Calculated properties

- c-[CH(O)CH2CHCHCHCH]* + O* → c-[CCHCH2CH(O)CHCH]* + OH* on Ru(10-15): RPBE//rev-vdW-DF2 (remark: not checked against measurements) reaction energy for separately adsorbed reactants and products 0.67 eV